Calculated properties

According to HSE, TlDySe2 (R-3m) (remark: without spin-orbit coupling) has a density of states effective mass of holes calculated with the HSE06 hybrid functional of 0.28 mₑ, a HSE06 electron DOS mass of 2.38 mₑ, a valence band complexity factor N_v*K* from HSE06 of 1.1, a m_h* in the lightest direction (HSE06) of 0.15 mₑ, a HSE06 hole effective mass along the heaviest direction of 0.41 mₑ and a minimum same-k energy spacing between the topmost valence band and the next near the valence band maximum in HSE06 of 1.15 eV.

According to HSE06 with spin-orbit coupling where it matters, at 300 K, 3C-SiC (F-43m) has a density of states effective mass of holes calculated with the HSE06 hybrid functional of 2.83 mₑ.

According to HSE06 with spin-orbit coupling where it matters, at 300 K, Hg3V2O6 (P-1) has a density of states effective mass of holes calculated with the HSE06 hybrid functional of 0.85 mₑ.

At the HSE06 with spin-orbit coupling where it matters, at 300 K level, Sr3AgHClF3 (Imm2) shows a density of states effective mass of holes calculated with the HSE06 hybrid functional of 1.31 mₑ.